otherwise clean Si(001)-2×1, with its top three layers of Ge, reaction Cl* + H* → HCl(g) (recombinative desorption) at the two atoms of one dimer (Ge-Cl and Ge-H), 2.36 nm² slab cell; r²SCAN+rVV10; zero-point correction to the activation barrier: -0.06 eV; zero-point correction to the reaction energy (to the separated products): -0.06 eV
α-cristobalite SiO2(101) with 4.9 single silanols per nm², reaction O-SiH2I* + NH3 → O-SiH2(NH2)* + HI (co-reactant's ligand exchange; following O-H* + SiH2I2 → O-SiH2I* + HI; the grafted Si is bonded to one O of the surface), 1.63 nm² cell; r²SCAN+rVV10 (remark: the saddle covers only part of the step); zero-point correction to the activation barrier (from the adsorbed state): 0.07 eV; zero-point correction to the transition-state energy (relative to the separated reactants): 0.17 eV
β-Si3N4(0001) with 6.0 NH2 and 6.0 NH per nm², etch step (*N)SnF3 + HCl(g) → *NH + SnClF3(g) (HCl breaking the last Sn-N back bond; once the site has reacted with 2 HF; Sn in place of the reacting Si atom; the site also has a dative bond to *NH; the site also has a dative bond to *NH2), 1.50 nm² cell; r²SCAN+rVV10 (remark: the saddle covers only a later part of the step); zero-point correction to the activation barrier (from the adsorbed state): 0.09 eV; zero-point correction to the transition-state energy (relative to the separated reactants): 0.13 eV
Mo(110), with half a layer of O in threefold hollows (2×1), etch step *Mo + *OH + HF(g) → *Mo-F + H2O(g) (HF turning OH into H2O; once the site has reacted with 1 HF), lateral cell area of 1.12 nm²; r²SCAN+rVV10; zero-point correction to the activation barrier (from the adsorbed state): -0.02 eV; zero-point correction to the transition-state energy (relative to the separated reactants): 0.07 eV; zero-point correction to the adsorption energy before reaction: 0.09 eV; zero-point correction to the reaction energy (from the separated reactants to the separated products): 0.00 eV
hydroxylated α-Al2O3(0001), with 15.3 bridging OH per nm², reaction O-H* + O-MoCl4* → (O)2MoCl3* + HCl (later ligand exchange; following O-H* + MoCl5 → O-MoCl4* + HCl; the grafted Mo is bonded to one O of the surface), 1.37 nm² cell; r²SCAN+rVV10; zero-point correction to the activation barrier: -0.05 eV
Si(111), with one H on each top Si atom, etch step (*Si)3SiCl + H2O(g) → (*Si)2SiCl(OH) + *SiH (H2O breaking the Si-Si back bond), 1.15 nm² cell; r²SCAN+rVV10; zero-point correction to the activation barrier (from the adsorbed state): -0.10 eV; zero-point correction to the transition-state energy (relative to the separated reactants): -0.07 eV; zero-point correction to the adsorption energy before reaction: 0.03 eV; zero-point correction to the reaction energy (from the separated reactants to the product): 0.03 eV
otherwise hydrogen-covered (0001) face of 4H-SiC with bilayer steps, reaction SiH3* → SiH2* + H* (decomposition of an adsorbed fragment; the group's H moves to a surface C atom that is two bonds from its site) at two neighbouring atoms of a step's edge (C-SiH3 and bare C), 2.62 nm² slab cell; r²SCAN+rVV10; zero-point correction to the activation barrier: -0.10 eV; zero-point correction to the reaction energy: 0.04 eV
hydroxylated wurtzite ZnO(0001) with 5.6 bridging OH/nm², reaction OH* + EtSH → SEt* + H2O (surface group's replacement), 1.08 nm² slab cell; r²SCAN+rVV10 (remark: the polar slab has an unscreened field; the saddle covers only a later part of the step); zero-point correction to the activation barrier (from the start of the path): -0.09 eV; zero-point correction to the transition-state energy (relative to the separated reactants): 0.04 eV
(2×1) phase of H-covered Ge(001), reaction Si2H6(g) + H* → SiH3* + SiH4(g) (exchange with a surface group; the two bonds swap partners) at a surface Ge atom, 2.56 nm² slab cell; r²SCAN+rVV10; zero-point correction to the activation barrier (from the adsorbed state): -0.05 eV; zero-point correction to the transition-state energy (relative to the separated reactants): -0.01 eV; zero-point correction to the adsorption energy before reaction: 0.04 eV; zero-point correction to the reaction energy (from the separated reactants to the separated products): 0.00 eV
hydroxylated monoclinic-phase ZrO₂ (1̄11), bridging OH site density 4.5 per nm², reaction O-H* + O-Zr(C5H5)(NMe2)2* → (O)2Zr(C5H5)(NMe2)* + HNMe2 (later ligand exchange; following O-H* + ZrCp(NMe2)3 → O-Zr(C5H5)(NMe2)2* + HNMe2; the grafted Zr is bonded to two O of the surface), 1.33 nm² slab cell; r²SCAN+rVV10; zero-point correction to the activation barrier: -0.12 eV
zinc-blende ZnS(110), with one H2S for each top Zn, a third of them split into SH and H, reaction S-H* + MoO2Cl2 → S-MoO2Cl* + HCl (first ligand exchange), 1.22 nm² slab cell; r²SCAN+rVV10 (remark: the reference surface relaxed to a lower form); zero-point correction to the activation barrier (from the adsorbed state): -0.10 eV; zero-point correction to the transition-state energy (relative to the separated reactants): -0.07 eV; zero-point correction to the adsorption energy before reaction: 0.03 eV; zero-point correction to the reaction energy (from the separated reactants to the separated products): -0.05 eV